Simulation summary

formula, symmetry, measured, theory, formation energy from the elements [eV per atom]
BeB12N2, R-3m, -, r2SCAN+rVV10, -0.50
Hf2ZrAlC2, P63/mmc, -, r2SCAN, -0.88
IrPtBe2, Fm-3m, -, r2SCAN, -0.74
SiO2, R-3m, SiO2 (phase not stated): formation enthalpy = -910.9 kJ/mol (298 K), r2SCAN, -2.99
Tc4N, P2/m, -, r2SCAN, -0.07
Ta3CN2, P-62m, -, r2SCAN, -1.00
TeO3, P-31c, TeO3 (R-3c): formation enthalpy = -352 kJ/mol, r2SCAN+rVV10, -0.97
Sr4PbTi3O12, Cm, -, r2SCAN, -3.05
TlY2Ta3O12, P2/c, -, r2SCAN, -3.08
BaCdAsF, P4/nmm, -, r2SCAN+rVV10, -2.12
Mg2Pd8P, P4/mmm, -, r2SCAN, -0.55
Zr2Ta2NbAl15, P4/mmm, -, PBEsol, -0.37